{"formula": "RuRhAl2", "sg": "Fm-3m", "case": "neutral missing Rh atom, 32-atom cell, from the pure elements", "xc": "AM05", "remark": "doubtful: it includes the strain energy of another functional's geometry", "E_f [eV]": 3.15}
{"formula": "Ca3Ag2Al9", "sg": "C2/m", "case": "neutral Ca self-interstitial, 28-atom cell, from the pure elements", "xc": "PET-OMat-S (machine-learned potential)", "E_f [eV]": 1.60}
{"formula": "Mg5Rh6Bi", "sg": "C2/m", "case": "neutral missing Mg atom (site 2 of 3), 36-atom cell, from the pure elements", "xc": "DFT (PBEsol)", "E_f [eV]": 3.82}
{"formula": "Al7P5As2", "sg": "R3m", "case": "neutral missing Al atom (site 5 of 7), 56-atom cell, from the pure elements", "xc": "vdW-DF-cx", "remark": "doubtful: it includes the strain energy of another functional's geometry", "E_f [eV]": 4.96}
{"formula": "ordered In0.6Al0.4N", "sg": "R-3m", "case": "neutral missing N atom (site 1 of 3), 70-atom cell, from the pure elements", "xc": "DFT-LDA", "remark": "doubtful: it includes the strain energy of another functional's geometry", "E_f [eV]": 2.66}
{"formula": "Sc2PtPd", "sg": "P4/mmm", "case": "neutral missing Pd atom, 32-atom cell, from the pure elements", "xc": "optB88-vdW", "remark": "doubtful: it includes the strain energy of another functional's geometry", "E_f [eV]": 1.95}
{"formula": "PdAuBi6", "sg": "R-3", "case": "neutral Au-on-Pd antisite, 32-atom cell, from the pure elements", "xc": "HSE06 hybrid DFT", "remark": "doubtful: it includes the strain energy of another functional's geometry", "E_f [eV]": 0.86}
{"formula": "Ti6NbMoC4", "sg": "R3m", "case": "neutral C vacancy (next to 1 Mo, 1 Nb and 4 Ti), 24-atom cell, from the pure elements", "xc": "r2SCAN meta-GGA", "E_f [eV]": 2.69}
{"formula": "TiAl5", "sg": "Cmmm", "case": "neutral missing Al atom (site 1 of 3), 36-atom cell, Al-rich", "xc": "TM", "remark": "doubtful: it includes the strain energy of another functional's geometry", "E_f [eV]": 1.53}
{"formula": "ScCu9Al2", "sg": "C2/m", "case": "neutral Cu vacancy (7-fold site), 36-atom cell, from the pure elements", "xc": "SevenNet-l3i5 (machine-learned potential)", "remark": "doubtful: a label or description may not fit the structure that was computed", "E_f [eV]": 0.19}
{"formula": "Ba3ScNb2O9", "sg": "P-3m1", "case": "neutral Sc-on-Nb antisite, 45-atom cell, from the pure elements", "xc": "MS-PBEl", "remark": "doubtful: it includes the strain energy of another functional's geometry", "E_f [eV]": -2.85}
{"formula": "Pt3Cu5", "sg": "R-3m", "case": "neutral Pt-on-Cu antisite (site 2 of 3), 32-atom cell, Cu-rich", "xc": "SOGGA", "remark": "doubtful: it includes the strain energy of another functional's geometry", "E_f [eV]": -0.11}
{"formula": "In5GaP4Sb2", "sg": "Cm", "case": "neutral Sb-on-In antisite (site 3 of 5), 36-atom cell, from the pure elements", "xc": "DFT-LDA", "remark": "doubtful: it includes the strain energy of another functional's geometry", "E_f [eV]": 1.62}
{"formula": "Ca2Pd9Sb4", "sg": "P-3m1", "case": "neutral missing Pd atom (next to 3 Ca, 5 Pd and 3 Sb), 45-atom cell, from the pure elements", "xc": "HSE06 hybrid DFT", "remark": "doubtful: it includes the strain energy of another functional's geometry", "E_f [eV]": 0.44}
{"formula": "SnSSe", "sg": "R3m", "case": "neutral interstitial H, 24-atom cell, from the pure elements", "xc": "HSE06 hybrid DFT", "remark": "doubtful: it includes the strain energy of another functional's geometry", "E_f [eV]": 0.66}
{"formula": "Sr2ZnIn2", "sg": "C2/m", "case": "neutral missing In atom (next to 2 Zn), 30-atom cell, from the pure elements", "xc": "BEEF-vdW", "remark": "doubtful: it includes the strain energy of another functional's geometry", "E_f [eV]": 1.09}